Simulation summary

Calculations on tetragonal Mg$_{2}$AgAlTe$_{4}$ (I$\bar{4}$2m) with BEEF-vdW yield a K$_{0}$ of 36 GPa. Calculations on tetragonal LaB$_{6}$ (P4/mmm) (at the lattice parameters of PuB$_{6}$) with GGA-PBEsol yield a K$_{0}$ of 208 GPa. When unstrained LaB6 (Pm-3m) is measured, the bulk modulus is 170 GPa (single crystal, 200 K, ultrasonic). Calculations on tetragonal ScNi$_{2}$InN (P4/mmm) with PET-OMat-S (machine-learned potential) yield a K$_{0}$ of 134 GPa. Calculations on Zn2GaAl (C2/m) with GGA-PBEsol yield a K$_{0}$ of 79 GPa. Calculations on monoclinic Tl$_{2}$PbBr$_{4}$ (C2/m) with PET-MAD-S 1.6 (machine-learned potential) yield a K$_{0}$ of 12 GPa. Calculations on orthorhombic CuZnGa$_{2}$ (Cmcm) with GGA-PBEsol yield a K$_{0}$ of 89 GPa. Calculations on trigonal CoPt$_{4}$Cu$_{3}$ (P3m1) with PET-OMat-S (machine-learned potential) yield a K$_{0}$ of 193 GPa. With MACE-MPA-0 (machine-learned potential), we obtain for rhombohedral Pd$_{3}$Tl$_{2}$SeS (R3m) a K$_{0}$ of 36 GPa. Calculations on trigonal Ta$_{3}$CrW$_{2}$C$_{3}$ (P3m1) (at the lattice parameters of Ta$_{3}$NbW$_{2}$C$_{3}$) with GGA-PBEsol yield a K$_{0}$ of 219 GPa. With EAM (force field), we obtain for tetragonal Ag$_{5}$Cu$_{4}$ (I4/mmm) a K$_{0}$ of 114 GPa. Calculations on orthorhombic Ru$_{3}$Pt (Imm2) with r²SCAN yield a K$_{0}$ of 322 GPa. With SevenNet-l3i5 (machine-learned potential), we obtain for RbKBa2Sb2 (P-6m2) a K$_{0}$ of 20 GPa. Calculations on full-Heusler MnPd$_{2}$Sn with GGA-PBEsol yield a K$_{0}$ of 153 GPa. With PET-OMat-S (machine-learned potential), we obtain for hexagonal Sn (P6$_{3}$/mmc) a K$_{0}$ of 35 GPa. In the lab, Sn (I41/amd) shows a bulk modulus of 58.2 GPa (cast). Calculations on rhombohedral As$_{4}$Te$_{2}$S (R$\bar{3}$m) with rVV10 yield a K$_{0}$ of 41 GPa. With SevenNet-l3i5 (machine-learned potential), we obtain for monoclinic RhBi$_{2}$ (C2/m) a K$_{0}$ of 45 GPa.